PuSb (Fm-3m); r2SCAN meta-GGA; density of states within about 0.2 eV of the Fermi energy 2.570 states/eV per atom; mean carrier speed at the Fermi energy 1.070 10⁵ m/s; spin polarization near E$_F$ 96.43 %; largest atomic spin magnetic moment 4.981 Bohr magnetons; vs measured: ordered moment = 0.63 μB (for Pu)
C6H4FNO2 (P-1), at 1.5 GPa; DFT-LDA; electron effective mass m* 2.07 m₀
CdRh$_7$ (Fm-3m); DFT (PBEsol); lowest ω$_{opt}$(Γ) (< 0 if imaginary) 88.66 1/cm
Al$_5$Os$_6$Mn (Cmmm); DFT (PBEsol); density of states within about 0.4 eV of the Fermi energy 0.589 states/eV per atom
CaPt2GaPb (P4/nmm); DFT (PBEsol); volume 20.7 Å^3/atom
Fe4AuGeC2 (P-6m2); HISS; calculated electronic band gap 0.00 eV
ordered Hf$_2$In$_{0.5}$Al$_{0.5}$ (Cmmm); GAM; volume 21.2 Å^3/atom
TiHf$_2$GeO$_8$ (Cmmm); r2SCAN meta-GGA; volume 11.2 Å^3/atom
Re$_2$NiO$_8$ (P-3), spin spiral, turn angle 120°; HSE06 hybrid DFT; calculated electronic band gap 4.68 eV
LiNi2Al (P4/mmm), on the lattice of MgNi2Al; TM; density of states within about 0.2 eV of the Fermi energy 0.476 states/eV per atom; mean carrier speed at the Fermi energy 4.701 10⁵ m/s
Ti5Ni3 (P4/mmm), -1.2% biaxial strain in the (001) plane; MEAM (force field); energy difference ΔE with respect to the unstrained lattice 1.800 meV/atom; mean in-plane stress (negative in compression) -1.705 GPa
Pt$_8$La$_2$P (Amm2); DFT (PBEsol); calculated electronic band gap 0.00 eV
Al$_3$AgCu$_3$ (P1), P1-ordered, unlike-pair fraction 42%; r2SCAN meta-GGA; density of states within about 0.4 eV of the Fermi energy 0.263 states/eV per atom; relative energy vs. the P1 ordering with 50% heteroatomic pairs 1.411 meV/atom
Cu$_7$W$_6$ (R-3m); DFT (PBEsol); formation energy per atom 0.23 eV per atom
AgPt$_6$Zr (Cmmm), P4/mmm ordering; SevenNet-l3i5 (machine-learned potential); volume 16.4 Å^3/atom
ZrSeS (P-4m2), constrained to the TiSeS lattice; r2SCAN meta-GGA; density of states within about 0.4 eV of the Fermi energy 0.096 states/eV per atom